Q: What does MACE-MPA-0 (machine-learned potential) give for ScVPt$_{2}$ (#38)?
A: The wavenumber of the lowest-lying optical phonon at the Brillouin zone centre (negative if imaginary) is 59.93 cm^-1.

Task: estimate the TPSS result for Cs$_{2}$PdAgF$_{6}$ (#225) (remark: doubtful: it includes the strain energy of another functional's geometry).
Answer: heat of formation -1.9 eV per atom

Q: What does DFT (PBE) give for Li2PbNb2O7 (I4/mmm)?
A: The theoretical electronic band gap is 1.6 eV.

Task: estimate the MACE-MPA-0 (machine-learned potential) result for CuAu-ordered Ga$_{2}$PAs (biaxially strained by -0.8% in the (001) plane).
Answer: E(ε) − E(0) 1.059 meV/atom and average in-plane normal stress (+ tensile, − compressive) -0.959 GPa